## Au2Zn2In (P4/mbm), neutral Au on the In site (Au_In), 30 atoms per supercell, pure elements as reference
r²SCAN+D3(BJ) results
remark: doubtful: it includes the strain energy of another functional's geometry
formation energy: -0.1 eV

## (11-20)-oriented Zr4InGeN2 surface (P-6m2), 8.1 Å thin film
HSE results
computed band gap: 0.0 eV